Simulation summary

formula & symmetry & method & result \\
\hline
C₁₃H₁₂N₄O₂S₂ & P1̄ & r2SCAN+rVV10 & mean C Bader volume 9.1 Å³; mean H Bader volume 6.0 Å³; mean O Bader volume 13.2 Å³; mean N Bader volume 15.2 Å³; mean S Bader volume 24.7 Å³ \\
RhCu₂Sn₄ & R3̄m & DFT-r2SCAN & mean Rh Bader volume 19.9 Å³; mean Cu Bader volume 15.0 Å³; mean Sn Bader volume 22.6 Å³ \\
LiV₄Ru₅ & P4/mmm & DFT-r2SCAN & mean Li Bader volume 2.8 Å³; mean V Bader volume 9.2 Å³; mean Ru Bader volume 18.4 Å³ \\
YbNi₂P₂ & I4/mmm & DFT-r2SCAN & mean Yb Bader volume 13.9 Å³; mean Ni Bader volume 11.3 Å³; mean P Bader volume 16.0 Å³ \\
Mg₂Ag₂In & C2/c & DFT-r2SCAN & mean Mg Bader volume 6.8 Å³; mean Ag Bader volume 26.7 Å³; mean In Bader volume 29.2 Å³ \\
Li₂Ca₅F₁₂ & C2/m & DFT-r2SCAN & mean Li Bader volume 2.9 Å³; mean Ca Bader volume 11.7 Å³; mean F Bader volume 15.4 Å³ \\
LaAgO₃ & Pbcm & DFT-r2SCAN & mean Ag Bader volume 16.7 Å³; mean La Bader volume 18.0 Å³; mean O Bader volume 13.4 Å³ \\
La2Au3GaGe4 & P-4m2 & DFT-r2SCAN & mean La Bader volume 22.7 Å³; mean Au Bader volume 24.2 Å³; mean Ga Bader volume 18.3 Å³; mean Ge Bader volume 18.6 Å³ \\
Sr₂PtZnN & P2₁/m & DFT-r2SCAN & mean Sr Bader volume 19.2 Å³; mean Pt Bader volume 36.6 Å³; mean Zn Bader volume 16.9 Å³; mean N Bader volume 19.0 Å³ \\
KBa3NbO6 & R-3c & DFT-r2SCAN & mean K Bader volume 17.8 Å³; mean Ba Bader volume 24.6 Å³; mean Nb Bader volume 9.0 Å³; mean O Bader volume 15.1 Å³ \\
CeSF & P4/nmm & DFT-r2SCAN & mean Ce Bader volume 18.0 Å³; mean S Bader volume 25.5 Å³; mean F Bader volume 11.9 Å³ \\
Rh₆In₂Sn₃B₂ & P6̄2m & DFT-r2SCAN & mean Rh Bader volume 17.5 Å³; mean In Bader volume 19.2 Å³; mean Sn Bader volume 18.0 Å³; mean B Bader volume 6.9 Å³ \\
LiMn3(HPO4)2(PO4) & C2/c & r2SCAN+U & mean Li Bader volume 3.7 Å³; mean Mn Bader volume 10.3 Å³; mean H Bader volume 1.2 Å³; mean P Bader volume 2.8 Å³; mean O Bader volume 14.9 Å³ \\
YAgTe2 & P21/c & r2SCAN+rVV10 & mean Ag Bader volume 23.9 Å³; mean Y Bader volume 16.3 Å³; mean Te Bader volume 41.8 Å³ \\
La3CS2 & Fddd & DFT-r2SCAN & mean La Bader volume 22.1 Å³; mean C Bader volume 22.2 Å³; mean S Bader volume 28.5 Å³ \\
Ge₁₃Sb₁₃Te₃₂ & P1 & r2SCAN+rVV10 & mean Ge Bader volume 21.0 Å³; mean Sb Bader volume 26.4 Å³; mean Te Bader volume 37.1 Å³ \\
MgPt(BO₃)₂ & R3̄ & DFT-r2SCAN & mean Mg Bader volume 4.7 Å³; mean Pt Bader volume 12.0 Å³; mean B Bader volume 1.5 Å³; mean O Bader volume 12.1 Å³ \\
Sr₂(SO₃)(SO₄) & Cm & DFT-r2SCAN & mean Sr Bader volume 17.5 Å³; mean S Bader volume 8.5 Å³; mean O Bader volume 16.1 Å³ \\
Sr₆PtAg₂ & P2₁/c & DFT-r2SCAN & mean Sr Bader volume 30.6 Å³; mean Pt Bader volume 48.1 Å³; mean Ag Bader volume 59.8 Å³ \\
Sr₂AgBr₅ & C2/c & r2SCAN+rVV10 & mean Ag Bader volume 19.6 Å³; mean Sr Bader volume 19.3 Å³; mean Br Bader volume 35.2 Å³ \\
SrInNbO₅ & C2/c & DFT-r2SCAN & mean Sr Bader volume 17.8 Å³; mean In Bader volume 14.8 Å³; mean Nb Bader volume 8.9 Å³; mean O Bader volume 15.6 Å³ \\
ThNi₂P₂ & P4/nmm & DFT-r2SCAN & mean Th Bader volume 19.7 Å³; mean Ni Bader volume 11.6 Å³; mean P Bader volume 16.3 Å³ \\
Sr₂BiSnS₅ & Cmc2₁ & r2SCAN+rVV10 & mean Sr Bader volume 19.4 Å³; mean Bi Bader volume 22.8 Å³; mean Sn Bader volume 19.0 Å³; mean S Bader volume 29.8 Å³ \\
Sr₉H₁₄O₂ & P3̄ & DFT-r2SCAN & mean Sr Bader volume 20.5 Å³; mean O Bader volume 19.4 Å³; mean H Bader volume 16.9 Å³ \\